At the GW (G₀W₀@r2SCAN) level, triclinic CuLiMgSSnTe<sub>3</sub> in #1 shows a computed E<sub>gap</sub> of 1.3 eV.
According to HSE06, monoclinic BeCdHg<sub>4</sub>Te<sub>8</sub>Zn<sub>2</sub> in #8 (under 2 GPa pressure) has a computed E<sub>gap</sub> of 0.9 eV.
According to PBEsol, tetragonal B<sub>2</sub>CS in #122 has a computed E<sub>gap</sub> of 1.2 eV.
At the HISS level, PrNiSi in P4/nmm shows a computed E<sub>gap</sub> of 0.0 eV.